{"formula": "Tl4HgPdSe4", "sg": "I-4", "xc": "HSE06", "computed band gap [eV]": 0.36}
{"formula": "O3 Sr2 Y1", "sg": "Immm, #71", "xc": "r2SCAN", "bulk modulus [GPa]": 84}
{"formula": "La1 Ni2 Pt3", "sg": "P6/mmm, #191", "xc": "r2SCAN", "volume [Å³ per atom]": 16.8}
{"formula": "Mn2 Pt1 Sr1 Te6", "sg": "Pm, #6", "xc": "r2SCAN", "largest atomic moment [μB]": 4.24, "magnetisation [T]": 0.00, "size of the spin polarisation at Fermi level [%]": 7, "lead of parallel spins over the best other order [meV per magnetic atom]": -337}
{"formula": "Ga1 Mn2 Si1", "sg": "P2₁, #4", "xc": "r2SCAN", "volume [Å³ per atom]": 13.3}
{"formula": "Ge2 Se4 Ta1", "sg": "P3̄m1, #164", "xc": "r²SCAN+rVV10", "remark": "the magnetic order is undecided", "largest atomic moment [μB]": 0.46, "magnetisation [T]": 0.06, "size of the spin polarisation at Fermi level [%]": 52, "lead of parallel spins over the best other order [meV per magnetic atom]": 1}
{"formula": "cubic perovskite sodium antimonate", "xc": "r²SCANh", "energy of formation [eV per atom]": -1.67}
{"formula": "O1 S3 V2", "sg": "C2/m, #12", "xc": "r²SCAN+rVV10", "volume [Å³ per atom]": 16.8}
{"formula": "C1 Fe3 Nb3", "sg": "Fd3̄m, #227", "xc": "PBEsol", "remark": "the magnetic order is undecided", "largest atomic moment [μB]": 0.30, "magnetisation [T]": 0.07, "size of the spin polarisation at Fermi level [%]": 32, "lead of parallel spins over the best other order [meV per magnetic atom]": 1}
{"formula": "Au1 O1 Sc1", "sg": "Pbam, #55", "xc": "r2SCAN", "density [g/cm³]": 9.50, "energy above competing phases [meV/atom]": 88, "cohesive energy [eV/atom]": 5.79, "states at Fermi level [per eV per atom]": 0.14}
{"formula": "chalcopyrite MgSnSb₂", "xc": "r²SCAN+rVV10", "net moment [μB per atom]": 0.00}
{"formula": "Ba4 Nb4 O11", "sg": "P4/mmm, #123", "xc": "r2SCAN", "energy of formation [eV per atom]": -2.94}